Calculated properties

[r2SCAN+rVV10] ErBi (Fm3̄m): mass density = 10.40 g/cm3, energy above the lowest-energy combination of other phases = -306 meV atom⁻¹, D(EF) = 0.12 per eV per atom
[r2SCAN+rVV10] La₇TeBr₁₂ (R3̄): mass density = 4.89 g/cm3, energy above the lowest-energy combination of other phases = 66 meV atom⁻¹, cohesive energy (E_coh) = 4.48 eV/atom, D(EF) = 0.12 per eV per atom